Simulation summary

Within r2SCAN+rVV10, Zr3O (R-3c) is found to have a bulk modulus of 142 GPa.